Within PET-MAD-S 1.6 (machine-learned potential), PbGe6S2Se5 in C2/m (remark: without LO-TO splitting) is found to have a highest-frequency Γ mode without LO–TO splitting of 264 1/cm.